Crystal & Space group & System & Theory & Remark & Result \\
\hline
Ni2Sn & Fd-3m & - & HSE & - & volume 13.7 Å³ per atom \\
InNbF$_{6}$ & Fm$\bar{3}$m, cubic & - & evGW0@PBEsol & - & calculated band gap E$_{g}$ 8.13 eV \\
PbHg$_{2}$ZnTe$_{4}$ & Pmm2, orthorhombic & - & PBE0 & - & volume 36.3 Å³ per atom \\
AgIr$_{7}$ & P4/mmm, tetragonal & ε$_{biax}$ = -0.5% in the (110) plane & r²SCAN & without LO-TO splitting & maximum zone-center phonon frequency (no LO-TO splitting) 206 1/cm \\